Task: estimate the DFT-PBE result for rhombohedral Li4CaCdGe2 (R-3m, no. 166) (-1% biaxial strain in the (0001) plane).
Answer: near-Fermi-level density of states (DOS, window half-width ≈ 0.2 eV) 0.240 states/eV per atom, energy relative to the unstrained structure 0.933 meV atom⁻¹ and ⟨σ∥⟩ (tension positive) -0.755 GPa

Q: What does DFT-PBE give for B1 thulium antimonide?
A: The near-Fermi-level density of states (DOS, window half-width ≈ 0.2 eV) is 6.185 states/eV per atom, the mean Fermi velocity ⟨vF⟩ is 0.676 10⁵ m/s, the spin polarization P close to the Fermi level is -90.72 % and the maximum local spin moment is 1.441 μB.

Task: estimate the DFT-PBE result for orthorhombic Ti4CN3 (Cmmm, no. 65) (+2.4% uniaxial strain along [001]).
Answer: near-Fermi-level density of states (DOS, window half-width ≈ 0.2 eV) 0.389 states/eV per atom, energy relative to the unstrained structure 7.599 meV atom⁻¹ and stress along the uniaxial loading direction (positive for tension) 10.43 GPa

Q: What does DFT (r2SCAN) give for Sn4C3Ge (P3m1) (+1.5% biaxial strain in the (11-20) plane)?
A: The near-Fermi-level density of states (DOS, window half-width ≈ 0.2 eV) is 0.260 states/eV per atom.

Task: estimate the DFT (r2SCAN) result for hcp Ru (P63/mmc) (remark: doubtful).
Answer: near-Fermi-level density of states (DOS, window half-width ≈ 0.2 eV) 0.757 states/eV per atom

Q: What does DFT-PBEsol give for tetragonal BaTi2Sb2S (P4/mmm, no. 123) (+0.8% uniaxial strain along [001])?
A: The near-Fermi-level density of states (DOS, window half-width ≈ 0.2 eV) is 0.936 states/eV per atom, the spin polarization P close to the Fermi level is 26.90 %, the maximum local spin moment is 0.506 μB, the energy relative to the unstrained structure is 0.405 meV atom⁻¹ and the stress along the uniaxial loading direction (positive for tension) is 0.562 GPa.

Task: estimate the DFT (LDA) result for orthorhombic Ru2NiAl3 (Cmmm, no. 65) (+0.75% biaxial strain in the (001) plane) (remark: doubtful: the average over energy may be far from the value at the Fermi level itself, and can even change the other way).
Answer: near-Fermi-level density of states (DOS, window half-width ≈ 0.2 eV) 0.270 states/eV per atom

Q: What does DFT-PBEsol give for orthorhombic CoFe (Cmmm, no. 65) (+0.75% uniaxial strain along [001])?
A: The near-Fermi-level density of states (DOS, window half-width ≈ 0.2 eV) is 0.890 states/eV per atom, the mean Fermi velocity ⟨vF⟩ is 3.587 10⁵ m/s, the spin polarization P close to the Fermi level is -60.78 %, the maximum local spin moment is 2.559 μB, the energy relative to the unstrained structure is 0.425 meV atom⁻¹ and the stress along the uniaxial loading direction (positive for tension) is 2.013 GPa.
Measurements on unstrained Fe0.5Co0.5 (alloy) find an ordered moment of 2.9 μB (for Fe, neutron diffraction).

Task: estimate the r2SCAN+rVV10 result for Pd2Te2SeS (P3m1).
Answer: near-Fermi-level density of states (DOS, window half-width ≈ 0.2 eV) 0.402 states/eV per atom

Q: What does AM05 give for omega-phase titanium (at 2 GPa)?
A: The near-Fermi-level density of states (DOS, window half-width ≈ 0.2 eV) is 0.965 states/eV per atom and the mean Fermi velocity ⟨vF⟩ is 2.277 10⁵ m/s.

Task: estimate the DFT (LDA) result for NbOS (Cmmm) (at 9 GPa).
Answer: near-Fermi-level density of states (DOS, window half-width ≈ 0.2 eV) 0.514 states/eV per atom

Task: estimate the DFT-PBEsol result for orthorhombic CuZnS2 (Pmc2_1, no. 26).
Answer: near-Fermi-level density of states (DOS, window half-width ≈ 0.2 eV) 0.657 states/eV per atom